PBEsol ΔSCF on r2SCAN geometries run on β-Ga2O3 (C2/m), Al on Ga's site next to interstitial Ga, charge +3, on the Ga site with 4 O at 1.84 to 1.87 Å, atom: O with 1 Al at 1.84 Å and 3 Ga at 1.85 to 2.16 Å, 1.7 Å from the defect (remark: such values missed their lab check) finished: ΔEB(O 1s) relative to the same site in the perfect lattice = 1.60 eV, O 1s core-level shift with respect to the site-averaged pristine bulk value = 1.71 eV
a mean-field microkinetic model on rev-vdW-DF2 (worse than guessing on published processes) run on RuCp(CO)2Me/purge/HCOOH/purge sequence for thermal Ru ALD on Ru(0001), doses: 10 Pa for 2 s then 100 Pa for 10 s, with 5 s purges (remark: this model missed its lab check; the model has no sink for the precursor's carbon, so any that stays limits growth; no growth of Ru, with solid C favoured; that may be false, as this functional puts deposition too far uphill) finished: net GPC (Ru, 100 °C) = 0.00 atoms/nm², net GPC (Ru, 200 °C) = 0.00 atoms/nm², net GPC (Ru, 300 °C) = 0.00 atoms/nm²